Computed values

unimolecular rate theory on ωB97M-V//PBE0-D3(BJ) run on gaseous SiHF3, 10 Pa in 100 Pa of N2 (remark: this method missed its lab check on main-group rates) finished: log₁₀ of the overall single-step unimolecular decomposition rate (s⁻¹) at 100 °C = -35.6, log₁₀ of the overall single-step unimolecular decomposition rate (s⁻¹) at 200 °C = -25.1, log₁₀ of the overall single-step unimolecular decomposition rate (s⁻¹) at 300 °C = -18.3, log₁₀ of the overall single-step unimolecular decomposition rate (s⁻¹) at 400 °C = -13.5
unimolecular rate theory on r2SCAN-D4//PBE0-D3(BJ) run on gaseous HCOOH, 10 Pa in 100 Pa of N2 (remark: the same calculation in ωB97M-V missed its lab check on main-group rates) finished: log₁₀ of the overall single-step unimolecular decomposition rate (s⁻¹) at 100 °C = -24.4, log₁₀ of the overall single-step unimolecular decomposition rate (s⁻¹) at 200 °C = -16.7, log₁₀ of the overall single-step unimolecular decomposition rate (s⁻¹) at 300 °C = -11.7, log₁₀ of the overall single-step unimolecular decomposition rate (s⁻¹) at 400 °C = -8.2, temperature at which the total single-step unimolecular decomposition rate constant reaches 0.01 s⁻¹ = 710 °C